Within r2SCAN meta-GGA, N-site Cl (Cl$_{N}$) (next to 6 Hf) in Hf$_{3}$ZrCN$_{2}$ (R3m, no. 160) (sublattice concentration 1/8) is found to have a mean density of states in a window of roughly ±0.4 eV centred on E$_{F}$ of 0.398 states/eV per atom.
Within r2SCAN+SOC, Al-site Ga (Ga$_{Al}$) in LaPtNiAl (R3m, no. 160) (sublattice concentration 1/8) is found to have a mean density of states in a window of roughly ±0.4 eV centred on E$_{F}$ of 0.554 states/eV per atom.
Within MS0, Nb-site Au (Au$_{Nb}$) in Heusler NbRu$_{2}$Al (sublattice concentration 1/8) is found to have a mean density of states in a window of roughly ±0.4 eV centred on E$_{F}$ of 0.250 states/eV per atom.
Fe substituting for Nb in VNb2TaO8 (P2/m) (1 in 4) was studied in r2SCAN+rVV10, where its mean density of states in a window of roughly ±0.4 eV centred on E$_{F}$ equals 0.214 states/eV per atom, its near-E$_{F}$ spin polarization equals 35.13 %, its total spin moment per cell equals 9.081 μB and its largest on-site spin moment equals 3.532 μB.
Within r2SCAN meta-GGA, Ag-site Au (Au$_{Ag}$) in La$_{2}$PdAgGe$_{2}$ (P-6m2, no. 187) (11.1% Au doping) is found to have a mean density of states in a window of roughly ±0.4 eV centred on E$_{F}$ of 0.612 states/eV per atom.
Ga-site Cd (Cd$_{Ga}$) in Ti$_{4}$GaN$_{2}$ (Cmcm, no. 63) (sublattice concentration 1/6) was studied in r2SCAN meta-GGA, where its mean density of states in a window of roughly ±0.4 eV centred on E$_{F}$ equals 0.446 states/eV per atom.
LaAu$_{2}$Ge$_{2}$ (I4/mmm, no. 139) was studied in HSE03, where its mean density of states in a window of roughly ±0.4 eV centred on E$_{F}$ equals 0.239 states/eV per atom.
Within DFT (PBEsol), CoNiCu$_{5}$ (I4mm, no. 107) is found to have a mean density of states in a window of roughly ±0.4 eV centred on E$_{F}$ of 0.597 states/eV per atom, a near-E$_{F}$ spin polarization of -40.42 % and a largest on-site spin moment of 1.625 μB.
A neutral Si vacancy in LaIrCoSi2 (I-4m2) (25-atom cell) was studied in r2SCAN+rVV10, where its mean density of states in a window of roughly ±0.4 eV centred on E$_{F}$ equals 0.518 states/eV per atom.
A neutral vacancy on the Pt sublattice (v$_{Pt}$) in VPt$_{2}$Pd$_{6}$ (Fmmm, no. 69) (27-atom simulation cell) was studied in HSE06 hybrid DFT, where its mean density of states in a window of roughly ±0.4 eV centred on E$_{F}$ equals 0.673 states/eV per atom.
Neutral antisite Al on the Mg sublattice (Al$_{Mg}$) in Mg$_{3}$Y$_{3}$PtCuAl (P3, no. 143) (27-atom simulation cell) was studied in HSE06 hybrid DFT, where its mean density of states in a window of roughly ±0.4 eV centred on E$_{F}$ equals 0.523 states/eV per atom.
A neutral Cu vacancy in CaCu4Si3 (P4/mmm) (32-atom cell) was studied in EV93, where its mean density of states in a window of roughly ±0.4 eV centred on E$_{F}$ equals 0.384 states/eV per atom.
Within DFT (PBEsol), neutral antisite Ir on the Pt sublattice (Ir$_{Pt}$) (next to 6 Ir, 2 Pt and 4 Ti) in Ti$_{2}$Ir$_{3}$Pt$_{3}$ (Pmmm, no. 47) (32-atom simulation cell) is found to have a mean density of states in a window of roughly ±0.4 eV centred on E$_{F}$ of 0.458 states/eV per atom.
Within r2SCAN meta-GGA, IrGe$_{4}$ (C2/c, no. 15) is found to have a mean density of states in a window of roughly ±0.4 eV centred on E$_{F}$ of 0.296 states/eV per atom.
A neutral Zr vacancy in Zr6BI12 (R-3) (38-atom cell) was studied in HISS, where its mean density of states in a window of roughly ±0.4 eV centred on E$_{F}$ equals 0.053 states/eV per atom.
Within MS-PBEl, Pb substituting for In (6-fold site) in Ni2Ag2In5Bi (P3m1) (1 in 15) is found to have a mean density of states in a window of roughly ±0.4 eV centred on E$_{F}$ of 0.427 states/eV per atom.
Within r2SCAN meta-GGA, RuIrCo (I4mm, no. 107) is found to have a mean density of states in a window of roughly ±0.4 eV centred on E$_{F}$ of 1.088 states/eV per atom, a near-E$_{F}$ spin polarization of -14.89 % and a largest on-site spin moment of 1.779 μB.
ordered Ni$_{2}$Ge$_{0.75}$Si$_{0.25}$ (Imm2, no. 44) was studied in OFR2, where its mean density of states in a window of roughly ±0.4 eV centred on E$_{F}$ equals 0.556 states/eV per atom.
Within r2SCAN meta-GGA, a neutral He interstitial defect (He$_{i}$) in TaPd$_{5}$Al (P4/mmm, no. 123) (28-atom simulation cell) is found to have a mean density of states in a window of roughly ±0.4 eV centred on E$_{F}$ of 0.446 states/eV per atom.
Within EV93, CuSbF6 (Fm-3m) is found to have a mean density of states in a window of roughly ±0.4 eV centred on E$_{F}$ of 0.377 states/eV per atom, a near-E$_{F}$ spin polarization of -21.28 % and a largest on-site spin moment of 0.097 μB.
LaPt$_{4}$CuGa$_{2}$ (C2/m, no. 12) was studied in r2SCAN meta-GGA, where its mean density of states in a window of roughly ±0.4 eV centred on E$_{F}$ equals 0.398 states/eV per atom.
A neutral vacancy on the Pd sublattice (V$_{Pd}$) in CoPd$_{2}$Ni$_{2}$ (I4/mmm, no. 139) (25-atom simulation cell) was studied in r2SCAN meta-GGA, where its mean density of states in a window of roughly ±0.4 eV centred on E$_{F}$ equals 1.005 states/eV per atom, its near-E$_{F}$ spin polarization equals -71.08 %, its total spin moment per cell equals 21.03 μB and its largest on-site spin moment equals 2.193 μB.
Co2PtNi2Al3 (Cmmm) was studied in DFT (PBEsol), where its mean density of states in a window of roughly ±0.4 eV centred on E$_{F}$ equals 0.840 states/eV per atom.
La$_{3}$Bi$_{2}$Te (P-3m1, no. 164) was studied in r2SCAN meta-GGA, where its mean density of states in a window of roughly ±0.4 eV centred on E$_{F}$ equals 0.401 states/eV per atom.